DFT results

| crystal | symmetry | case | functional | remark | result |
|---|---|---|---|---|---|
| ordered GeSe0.25S0.75 | P-1, triclinic | Hf_Ge defect, atomically ordered alloy, substitution at the 2i Wyckoff site, 3 neighbouring S atoms, average site–S distance 2.44 Å | r2SCAN+rVV10 with HSE06 band edges | a further charge may be stable | q_max (stable charge states) 2 e; minimum stable charge state 0.00 e |
| ordered In0.5Al0.5P | P-4m2, tetragonal | As_In defect | DD-RSH-CAM | - | q_max (stable charge states) 2 e |
| CN4Si2 | Aea2, orthorhombic | Ir_C defect | hybrid DFT (HSE06) | - | q_max (stable charge states) 1 e |
| Ge4Se3S | P-1 | interstitial Mg, an ordered alloy | DD-RSH-CAM | a further charge may be stable; a lower state may be missing; this method missed its lab check | q_max (stable charge states) 2 e |
| rock salt PbSe | - | As_Pb defect | hybrid DFT (HSE06) | this method missed its lab check | q_max (stable charge states) 1 e; minimum stable charge state 0.00 e |
| ordered Ga0.875Al0.125As | F-43m, cubic | Sn_As defect, ordered alloy, 16e site, CN = 4 (Ga), mean bond 2.46 Å | hybrid DFT (HSE06) | a further charge may be stable; not checked against measurements | q_max (stable charge states) 0.00 e; minimum stable charge state -1 e |
| wurtzite CdSe | P63mc | I on Se's site | r2SCAN+rVV10 with HSE06 band edges | this method missed its lab check | q_max (stable charge states) 1 e; minimum stable charge state 0.00 e |
| 3R-MoS2 | - | Pt_i defect | r2SCAN+rVV10 with HSE06 band edges | a lower state may be missing; a further charge may be stable; a charge may not be stable | q_max (stable charge states) 1 e; minimum stable charge state 0.00 e |
| As2Se3 | C2/m, monoclinic | Cd_As defect, 4i lattice site, nearest-neighbour shell of 6 Se atoms, mean separation 2.68 Å | hybrid DFT (HSE06) | a further charge may be stable; this method missed its lab check | q_max (stable charge states) 0.00 e; minimum stable charge state -1 e |
| ordered inverse spinel O4SnZn2 | P4_122, tetragonal | Mg_Sn defect | hybrid DFT (HSE06) | a charge may not be stable; the carriers may be the host's own | q_max (stable charge states) 2 e |
| MgZnO2 | Pmc21 | Be on Zn's site, an ordered alloy | DD-RSH-CAM | - | q_max (stable charge states) 2 e; minimum stable charge state 0.00 e |
| MgZnSe2 | P-4m2 | Rh on Zn's site, an ordered alloy | r2SCAN+rVV10 with HSE06 band edges | a charge may not be stable | q_max (stable charge states) 2 e |